Simulation summary

1. cubic Zr4Os2N (zirconium osmium nitride) (Fd-3m): r2SCAN (remark: metallic, and in good metals electrons carry most of the heat) bulk over shear modulus 2.10, longitudinal sound speed 5.61 km/s, transverse sound speed 3.03 km/s, mean sound speed 3.38 km/s, Debye temperature 392 K, minimum lattice thermal conductivity 0.98 W/(m K)
2. Nb2Ni3Al (P63/mmc): r2SCAN volume 13.3 Å³ per atom
3. K2LiMnCl6 (P-3m1): r2SCAN+U+rVV10 site moments (Mn) 3.94 μB, site moments (Cl) -0.03 μB
4. cubic intermetallic ZrNi4Sn (F-43m): HSE06 calculated band gap 0.00 eV